Computed values

Ge2SeTe (Cm) was studied in r²SCAN, where its min. internuclear distance equals 2.609 Å. The Vac_Ni^0 defect in Ru2CoNiAl4 (R-3m) (supercell of 32 atoms) was studied in GGA-PBEsol, where its D(E) averaged from about 0.4 eV below to about 0.4 eV above EF equals 0.330 states/eV per atom. The Ir_Pd^0 defect (7-fold site) in IrPd2NiGe2 (P21/m) (24-atom supercell, referenced to the pure elements) was studied in vdW-DF-cx (remark: doubtful: it includes the strain energy of another functional's geometry), where its defect formation energy equals 1.18 eV. Within GGA-PBE, the Ga_Si defect in α-cristobalite SiO2 (P41212) (Ga doping level: 25%) (remark: doubtful) is found to have a net μ_spin per cell of 1 μB. Bi2Sb6SeS5Te6 (Pm) was studied in MACE-MPA-0+D3(BJ) (machine-learned potential), where its bulk modulus B0 equals 36 GPa. Experiment gives Ti (P63/mmc) a vacancy formation energy of 1.27 eV. Within r²SCAN, a neutral Ti vacancy in Ti (Fm-3m) (27-atom cell, from the pure elements) is found to have a defect formation energy of 2.20 eV. Within MS2, a (10-10)-oriented LiC6 surface (P6/mmm) (3.7 Å thick film) is found to have a D(E) averaged from about 0.2 eV below to about 0.2 eV above EF of 0.159 states/eV per atom. a (010)-oriented MgScGe2 surface (Amm2) (4.0 Å thick film) was studied in GGA-PBE, where its workfunction equals 3.77 eV.